Formula & Space group & Case & Method & Remark & Result \\
\hline
reactant complex of the gas-phase ligand exchange SiH3N(CH3)2 + Zn(C2H5)2 → SiH2(CH2CH3)(N(CH3)2) + ZnH(C2H5) & - & singlet state & ωB97X-D3(BJ) & - & entropy at 298 K and 1 bar relative to the separated reactants -176.1 J/(mol K); N-Zn distance (additional bond between the two reactants) 2.34 Å; N-Zn Mayer bond order (additional bond between the two reactants) 0.16; total Hirshfeld charge on the first reactant's atoms 0.13 e \\
antiphase boundary on (0 0 1) with displacement vector 1/2[1 -1 0] in L12 Al3Li & - & - & RPBE & not checked against measurements & antiphase boundary energy 0.079 J/m² \\
rutile GeO2 & P42/mnm & F migration by the vacancy mechanism, path: the lowest for long-range travel, on O's site, paired with a vacancy of O, charge +1 & DFT (r2SCAN) & a loosely converged saddle; not checked against measurements & migration barrier 3.46 eV \\
aqueous [VOF4]²⁻ & - & distorted square pyramidal, doublet & B3LYP-D4/C-PCM with no outer waters & - & zero-point energy 27.1 kJ/mol; coordination number of V 5 \\